DFT results

pristine ruthenium (0001) substrate, surface Ru atom (bonded to 9 Ru, and to O of the adsorbate; 0.1 Å above the adsorbate-free surface's top heavy atom; one of 2 alike) beside intact adsorbed 2,2,6,6-tetramethyl-3,5-heptanedione (enol), surface concentration Γ = 0.63 nm⁻² by RPBE ΔSCF on r2SCAN+rVV10 geometries (remark: its lab check passed, but had no case like this) => Ru 3d5/2 binding energy (referenced to the Fermi level, calibrated to one measured line) 279.72 eV, ΔBE(Ru 3d5/2) vs. the substrate peak -0.28 eV
single In adatom on diamond(111) passivated by one H per top-layer C atom by r2SCAN+rVV10 => adatom–H bond length (shortest) at the most stable site 2.75 Å, vertical distance above the outermost atom of the clean surface, at the minimum-energy site 2.40 Å, q_Bader at the most stable adsorption site 0.03 e, absolute Hirshfeld spin moment of the adatom at its most stable site 0.83 μB
GaN, P at the N position paired with a native N interstitial, charge 0, spin 1/2, about Cs symmetry, nucleus: Ga with 3 N at 1.92 to 1.97 Å and 1 P at 2.18 Å, 2.18 Å from the atom with the most spin by HSE06 hybrid DFT (remark: the isotropic part lacks core polarization) => ⁶⁹Ga principal hyperfine coupling constant (smallest in magnitude) -55.6 MHz, intermediate-magnitude principal value of the ⁶⁹Ga hyperfine tensor -59.8 MHz, principal value of A(⁶⁹Ga) with the greatest magnitude -71.9 MHz
bare Ge(111)-(2×2) surface with adatoms, reaction GeCl4(g) → GeCl3* + Cl* (dissociative adsorption; GeCl3 goes to the Ge rest atom and Cl to the Ge adatom) at an adatom and the nearest rest atom (bare Ge and bare Ge), 1.66 nm² simulation cell by rev-vdW-DF2//r2SCAN+rVV10 (remark: not checked against measurements) => pre-reaction adsorption energy, negative when bound -0.50 eV, energy of the product relative to the separated reactants -1.76 eV
amorphous In-Ga-O with In:Ga = 1:1, In atom (neighbours O at 2.05, 2.15 and 2.30 Å; nearest metal Ga at 3.18 Å; 3.12 Å from the defect) with the most spin in its sphere at an O vacancy holding one H (charge 0; as H on metal; the missing O was bonded to 3 In and 1 Ga; nearest metals Ga at 2.1 Å, In at 2.5 Å, In at 2.7 Å, In at 3.2 Å and In at 3.2 Å) by HSE06 on r2SCAN geometries (remark: not checked against measurements; a learned potential made the glass; this method's Ga and In couplings were 30 to 70% too small in two measured radicals; the isotropic part lacks core polarization; this form is never the stable one in HSE06) => isotropic ¹¹⁵In HFCC 7150 MHz, principal hyperfine parameter A_ii of ¹¹⁵In (smallest in magnitude) 7045 MHz, ¹¹⁵In hyperfine coupling tensor principal component (intermediate in magnitude) 7046 MHz, largest-magnitude principal value of the ¹¹⁵In hyperfine tensor 7358 MHz
Mo at the Σ11 (113)[1-10] STGB in fcc Rh, substitutional solute on the Rh site, 2.78 atoms nm⁻² by PBEsol + Landauer transport (remark: the same calculation in r2SCAN missed its lab check on pure metals' clean boundaries; the solute hardly binds there; the solute's site lies off the boundary plane; may not be converged) => solute contribution to the specific grain boundary resistance 0.089 fΩ m², RA 0.291 fΩ m², average electron reflection coefficient 40.5 %, area-normalised Landauer conductance, G/A 1.394 ×10¹⁵ S/m²
bare InAs(110), N atom (in H3N2; bonded to H and N, and to In of the surface) of the adsorbed product of the step N2H4 → NHNH2* + H* (N2H4 dissociates at a bond to H), coverage 0.64 per nm² by r2SCAN+rVV10 (remark: the product may have lower forms) => N-H bond distance 1.02 Å, N–N bond length 1.45 Å, d(N–In_surf) 2.15 Å, perpendicular height above the outermost heavy atom of the adsorbate-free substrate 1.2 Å
t-phase ZrO2 (P42/nmc) doped with 6.25% Y (cation-site basis) and 3.12% H (anion-site basis), σ = 0, single SQS configuration, Zr30Y2O62H2 by HSE06 hybrid DFT (remark: not checked against measurements) => pseudocubic lattice parameter, shortest axis 5.087 Å, median of the three pseudocubic lattice parameters 5.091 Å, longest pseudocubic lattice constant 5.199 Å
amorphous InGaZnO4 with 6.9 OH per nm², band of the Al-O stretch of O bonded to Al, Ga and Zn (mixed with the skeletal bend at Ga bonded to five O; one mode per cell) at the reacting site before the step O-AlMe(OiPr)* + H2O → O-Al(OH)(OiPr)* + CH4 (earlier: AlMe2(OiPr) monomer binds at O-H and loses Me as CH4), 1.2 nm² cell by r2SCAN+rVV10 (remark: such values missed their lab check in r2SCAN+rVV10; one small patch, and a learned potential made the glass) => ν̃_harm 852 cm⁻¹, ω_harm (D in place of H) 842 cm⁻¹
AlN, Si at the Al position paired with Zr at the Al position, charge +1, spin 1/2, about C1 symmetry, nucleus: Al with 4 N at 1.88 to 1.90 Å, 3.28 Å from the atom with the most spin by HSE06 hybrid DFT (remark: the isotropic part lacks core polarization) => ²⁷Al isotropic hyperfine coupling constant 8.93 MHz, ²⁷Al anisotropic hyperfine constant b (A∥ = a + 2b) 1.03 MHz
anatase (TiO2), S_i diffusion, path: the lowest for long-range travel, charge +2 by HSE06 hybrid DFT (remark: not checked against measurements) => migration barrier E_m 1.11 eV, migration volume (positive if pressure raises the barrier) 3.8 Å^3, rate of change of the diffusion barrier with equibiaxial tensile strain in the (001) plane 73 meV/%, lower limit over orientations of the slope of hopping barrier versus tensile strain, uniaxial loading along [100] 0 meV/%, largest (most positive) strain coefficient of the migration energy among orientations, under uniaxial tension along [100] 59 meV/%
zinc-blende CdS, Pt at the Cd position, using elemental reference phases for the atomic chemical potentials by HSE06 hybrid DFT (remark: a hybrid suits this metal reservoir poorly; not checked against measurements) => formation energy ΔE_f with the Fermi level at the center of the bandgap 2.74 eV, energetically most favorable charge state, Fermi level halfway between VBM and CBM 0.00 e, formation energy at the VBM for charge state +1 1.89 eV, formation energy at the VBM for charge state 0 2.74 eV, formation energy at the VBM for charge state -1 4.48 eV
Si–Si bond oxidation in SiH(SiH3)2-SiH3 (Si cluster model) by aqueous HO2⁻, oxidation via a stepwise pathway, no additional explicit solvent water, etchant at 1 M by ωB97M-V/C-PCM//B3LYP-D4 (remark: this method missed its lab check; with so few waters the separated reactants lie too high, so the etchant seems too reactive) => Gibbs free energy of association of the separated reactants into the reactant complex at 25 °C 28.8 kJ mol⁻¹, Gibbs free energy of the intermediate (adduct) relative to the separated reactants at 25 °C -35.6 kJ mol⁻¹, TS2 free energy at 25 °C referenced to infinitely separated reactants (Si-O bond making, Si-Si and O-O bond breaking) -9.9 kJ mol⁻¹, G_rel of the product complex (25 °C, reference: infinitely separated reactants) -520.1 kJ mol⁻¹
transition state of the gas-phase protolysis Nb((CH3)3CN)(N(CH3)2)3 + CH3OH → Nb((CH3)3CN)(N(CH3)2)2(CH3O) + HN(CH3)2, on the singlet surface by ωB97X-D3(BJ) => Nb-N distance (breaking bond) 2.18 Å, Mayer bond order of the breaking Nb–N bond 0.64, H-O distance (breaking bond) 1.14 Å, Mayer bond order of the breaking H–O bond 0.59, forming Nb–O bond length 2.40 Å, Mayer bond order between the bond-forming Nb and O atoms 0.34
reactant complex of the gas-phase addition W((CH3)3CN)2(N(CH3)2)2 + CH3OH → W((CH3)3CNH)((CH3)3CN)(N(CH3)2)2(CH3O), spin multiplicity 1 by PW6B95-D3(BJ)//ωB97X-D3(BJ) (remark: not checked against measurements) => enthalpy change from the free reactants at 298 K -25.8 kJ mol⁻¹
bixbyite In2O3 (Ia-3), Ga on In's site next to a vacancy of In, on the In site with 6 O neighbours at a mean 2.19 Å and the In site with 6 O neighbours at a mean 2.19 Å, net spin 0 μB at charge -1 and 1 μB at charge -2, in a metastable form at charge -1 by r2SCAN meta-GGA (remark: a lower electronic state was found; one charge is never the lowest (negative U); one vibration describes it poorly; from an extrapolated curve; such values missed their lab check) => S_HR in charge state -2, from the geometry of charge state -1 110